Calculated properties

At the r²SCAN+rVV10 level, a short-circuited TiC(001)/PbZr₀.₅Ti₀.₅O₃(001)/TiC(001) heterostructure with PbZr₀.₅Ti₀.₅O₃ in the tetragonal P4mm phase (16 cation planes thick, ending in (Zr,Ti)O2 below and PbO above, ordered alloy, rock-salt TiC strained to fit the film, abrupt single-domain model, polarized away from the top interface, planes counted from the interface that the polarization points away from) (remark: not checked against measurements; the electrode is strained by up to 7.7%) shows a PDOS of cation plane 7 at the Fermi level of 7.9e-07 per eV per cation, a PDOS of cation plane 8 at the Fermi level of 1.2e-06 per eV per cation, a PDOS of cation plane 9 at the Fermi level of 4.1e-06 per eV per cation, a PDOS of cation plane 10 at the Fermi level of 2e-05 per eV per cation, a PDOS of cation plane 11 at the Fermi level of 5.5e-05 per eV per cation and a PDOS of cation plane 12 at the Fermi level of 0.00033 per eV per cation. At the r²SCAN ΔSCF on r²SCAN+rVV10 geometries level, a surface O atom (bonded to 3 In, and to Ga of the adsorbate; 0.4 Å below the adsorbate-free surface's top heavy atom) beside the adsorbed product of the step O-GaMe2* + H2O → O-GaMe(OH)* + CH4 (earlier: GaMe3 binds at O-H and loses Me as CH4) on hydroxylated bixbyite In2O3(111), with 3.4 bridging OH per nm² (coverage 0.56 per nm²) (remark: its lab check passed, but had no case like this; the product may have lower forms) shows a binding energy E_b of the oxygen 1s level with respect to the vacuum level of the surface without adsorbates (calibrated to one measured line) of 534.38 eV, a binding energy offset of the oxygen 1s photoemission peak from the substrate's own peak of 0.51 eV, an initial-state contribution to the O 1s core-level shift relative to the substrate peak of 0.21 eV and an O 1s final-state shift vs. the substrate line of 0.30 eV. According to binary-encounter-Bethe (BEB) theory on G0W0 levels//ωB97X-D3(BJ), gaseous CuCl(thf) (name: chloro(tetrahydrofuran)copper) (remark: not checked against measurements) has a total ionization cross section at an incident electron energy of 70 eV of 18.4 Å², a total ionization cross section at an incident electron energy of 100 eV of 18.7 Å², a total ionization cross section at an incident electron energy of 200 eV of 16.1 Å², a total ionization cross section at an incident electron energy of 500 eV of 10.2 Å² and a total ionization cross section at an incident electron energy of 1000 eV of 6.46 Å². At the B3LYP-D4/C-PCM level, the second transition state in the aqueous oxidation of the Si-Si bond of SiH3-SiH3 (a cluster model of silicon) by HO2⁻ (6 further explicit waters, etchant at 1 mol/L, multistep oxidation; at this point: Si-O forms, Si-Si breaks and O-O breaks) shows a Si–Si distance to the leaving group of 2.466 Å, an imaginary-mode frequency ν_i (magnitude) of 559 cm⁻¹, a Si···O distance for the bond being formed of 2.561 Å and an angle between the incoming and leaving groups at the reaction center of 41 deg.